Computed values

At the LAK on r2SCAN geometries level, an In atom (bonded to 5 O; to 6 O without the defect; 2.69 Å from the defect) at an O vacancy (charge +2; the missing O was bonded to 3 In; nearest metals In at 2.3 Å, In at 2.7 Å, In at 2.8 Å, Zn at 2.9 Å and Zn at 3.0 Å) in amorphous In-Zn mixed oxide with a molar In-to-Zn ratio of 2:1 (remark: such values missed their lab check, which had only other elements; a learned potential made the glass; includes a lasting rearrangement of the glass) shows a quadrupole coupling constant C_Q of ¹¹⁵In of 269 MHz.
At the LAK on r2SCAN geometries level, an In atom (bonded to 7 O; to 6 O without the defect; 3.66 Å from the defect) at interstitial H (charge -1; as a hydroxyl; nearest metals Ga at 2.5 Å, In at 2.7 Å, In at 2.8 Å, In at 3.0 Å and In at 3.1 Å) in amorphous In-Ga mixed oxide with a molar In-to-Ga ratio of 2:1 (remark: such values missed their lab check, which had only other elements; a learned potential made the glass; it may ionize in a larger cell; metals trap two of the electrons, and in HSE06 such forms are almost never as stable as charge +1; includes a lasting rearrangement of the glass) shows a quadrupole coupling constant C_Q of ¹¹⁵In of 155 MHz.
According to r2SCAN with semicore states, an In atom (bonded to 6 O at 2.12 to 2.32 Å) in amorphous In-Ga-Zn-O (In:Ga:Zn = 2:3:1) (quenched structure 5, no defects) (remark: such values missed their lab check, which had only other elements; a learned potential made the glass) has a quadrupole coupling constant C_Q of ¹¹⁵In of 207 MHz.
At the HSE06 on r2SCAN geometries level, an In atom (bonded to 5 O; 3.41 Å from the defect) at interstitial H (charge -1; as H on metal; nearest metals In at 1.8 Å, In at 1.9 Å, Ga at 2.8 Å, In at 3.1 Å and In at 3.4 Å) in amorphous In-Ga mixed oxide with a molar In-to-Ga ratio of 3:1 (remark: such values missed their lab check, which had only other elements; a learned potential made the glass; usually not the lowest form at this charge; the sign means little, as η is near 1) shows a quadrupole coupling constant C_Q of ¹¹⁵In of -250 MHz.
According to r²SCAN, an In atom (bonded to 6 O; 3.26 Å from the defect) at interstitial H (charge -1; as a hydroxyl; nearest metals Zn at 2.5 Å, In at 2.6 Å, In at 2.9 Å, In at 2.9 Å and In at 3.0 Å) in amorphous In-Zn mixed oxide with a molar In-to-Zn ratio of 5:1 (remark: such values missed their lab check, which had only other elements; a learned potential made the glass; it may ionize in a larger cell; metals trap two of the electrons, and in HSE06 such forms are almost never as stable as charge +1) has a quadrupole coupling constant C_Q of ¹¹⁵In of -291 MHz and an asymmetry η_Q of the quadrupole coupling tensor of 0.49.
At the r²SCAN level, an In atom (neighbours O at 2.07, 2.12, 2.12 and 2.19 Å; H at 1.77 Å; nearest metal Zn at 2.86 Å; 1.77 Å from the defect) at interstitial H (charge -1; as H on metal; nearest metals In at 1.8 Å, Zn at 2.4 Å, Zn at 2.5 Å, In at 2.8 Å and Zn at 3.0 Å) in amorphous In-Ga-Zn-O (In:Ga:Zn = 2:1:3) (remark: such values missed their lab check, which had only other elements; a learned potential made the glass; usually not the lowest form at this charge) shows a quadrupole coupling constant C_Q of ¹¹⁵In of -369 MHz and an asymmetry η_Q of the quadrupole coupling tensor of 0.68.
According to LAK on r2SCAN geometries, an In atom (with a share of the trapped electrons; neighbours O at 2.15, 2.17, 2.20, 2.21 and 2.39 Å; nearest metal In at 2.87 Å; 6.51 Å from the defect) at interstitial H (charge -1; as a hydroxyl; nearest metals Ga at 2.4 Å, Ga at 2.4 Å, In at 3.0 Å, In at 3.0 Å and Zn at 3.3 Å) in amorphous In-Ga-Zn-O (In:Ga:Zn = 3:1:1) (remark: such values missed their lab check, which had only other elements; a learned potential made the glass; metals trap two of the electrons, and in HSE06 such forms are almost never as stable as charge +1; includes a lasting rearrangement of the glass) has a quadrupole coupling constant C_Q of ¹¹⁵In of -121 MHz and an asymmetry η_Q of the quadrupole coupling tensor of 0.52.
At the LAK on r2SCAN geometries level, an In atom (bonded to 6 O and 1 H; to 6 O without the defect; 2.11 Å from the defect) at an O vacancy with one H 2.2 Å away (charge -1; as H on metal; the missing O was bonded to 2 Ga and 1 Zn; the metals nearest to the vacant site are Ga at 1.6 Å, Ga at 1.6 Å, Zn at 2.1 Å, Ga at 3.2 Å and Zn at 3.4 Å) in a-InGaZnO4 (cooling rate 3 K/ps) (remark: such values missed their lab check, which had only other elements; a learned potential made the glass; metals trap two of the electrons, and in HSE06 such forms are almost never as stable as charge +1) shows a quadrupole coupling constant C_Q of ¹¹⁵In of 117 MHz.